According to evGW0 from r2SCAN, scheelite-type SrMoO4 (space group I41/a) has an Eg^dir (evGW₀) of 6.58 eV.